1. silanol-terminated SiO₂ (α-cristobalite, (101) face) with 4.9 single ≡Si–OH sites per nm², surface O atom (bonded to H and Si, and to Al of the adsorbate; donating an H bond to O; 0.1 Å below the adsorbate-free surface's top heavy atom) beside the adsorbed product of the step O-H* + AlCl3 → O-AlCl2* + HCl, 0.61 nm⁻² coverage: r²SCAN on r²SCAN+rVV10 geometries (remark: the product may have lower forms) Bader atomic charge q(O) in the electronic ground state -1.53 e, final-state partial charge on O from Bader analysis, including the charge of the core hole -0.93 e